Calculated properties

r2SCAN+rVV10 gives C9H9BrO3 (space group #4) a CBM effective mass of 4.90 m₀. r2SCAN+rVV10 predicts that Rb2AuVS4 (space group #70) has a closest V–S contact distance of 2.18 Å, a closest Au–S contact distance of 2.46 Å and a closest Rb–S contact distance of 3.30 Å. r2SCAN shifted to the HSE06 gap gives TlCu5V3O13 (space group #2) a lowest photon energy with direct absorption coefficient α_dir ≥ 1 μm⁻¹ of 3.09 eV, a calculated onset–gap separation (E_onset − E_gap) of 0.08 eV, a lowest photon energy with direct absorption coefficient α_dir ≥ 10 μm⁻¹ of 3.29 eV, an α at 589 nm (direct transitions only) of 0.00 per μm and a η_max of an ideal 0.5 μm thick solar cell (direct transitions only) of 3.7 %. r2SCAN+U+rVV10 predicts that C6H12MnO14P2 (space group P-1) has a VB1–VB2 splitting in the spin channel of the VBM of 0.38 eV and an energy distance to the opposite-spin VBM of 1.09 eV. r2SCAN+rVV10 gives C6H12N2S4 (space group #12) a sulfur 3p occupation number per atom of 3.8 and an occupied S 3p band centre relative to the VBM of -3.37 eV. hybrid DFT (HSE06) gives Fr3Ni2F7 (space group I4/mmm) a calculated energy band gap of 5.9 eV. r2SCAN+U gives YCr4Cm3O12 (space group #6) an effective hole mass along a direction 14° from the a axis of 5.3 m₀, a valence-band hole effective mass at an angle of 14° to the reciprocal axis c* of 7.5 m₀ and a hole effective mass along b of 8.2 m₀. DFT (r2SCAN) gives Sc3TaO7 (space group #20) a modulus of hydrostatic compression of 160 GPa. DFT (r2SCAN) gives PuZnPN (space group #166) a phosphorus 3p occupation number per atom of 4.3, a centre of gravity of the occupied P 3p states with respect to the Fermi energy of -2.94 eV, a nitrogen 2p occupation number per atom of 3.7 and a centre of gravity of the occupied N 2p states with respect to the Fermi energy of -3.01 eV. DFT (r2SCAN) gives CaGe3 (space group #166) a width of the photon-energy range with hyperbolic dispersion of 0.00 eV and an avg. Im ε_inter for λ from 800 to 2500 nm of 60. r2SCAN+rVV10 predicts that CuZnCl3 (space group #12) has a m_e* along b of 0.34 m₀, an electron effective mass at 10° from [101] of 0.40 m₀ and an electron effective mass at 23° from [10−1] of 0.50 m₀. DFT (r2SCAN) gives La2Pd2Al (space group #71) a L* value of 79, an a* coordinate in CIELAB color space of 1, a colour coordinate b* of 14 and a chroma C* of 14. DFT (r2SCAN) predicts that Pt8GaAl2 (space group #71) has a real part of the dielectric function at 633 nm of -4.2 and an Im(ε) at 633 nm of 26. DFT (r2SCAN) gives Ba2Mg7 (space group #166) a shear modulus G of 15.1 GPa, an E-modulus of 38.0 GPa, a Poisson's ratio σ of 0.26, a ρ_calc of 2.65 g/cm^3, a modulus of hydrostatic compression of 26.2 GPa and a universal anisotropy factor A_U of 0.12. DFT (r2SCAN) predicts that Au2ZnSb (space group R-3m) has a width of the photon-energy range with hyperbolic dispersion of 0.00 eV and an avg. Im ε_inter for λ from 800 to 2500 nm of 46. DFT (r2SCAN) gives Y2AuGa7 (space group P4mm) a real part of the dielectric function at 633 nm of -8.3 and an Im(ε) at 633 nm of 31.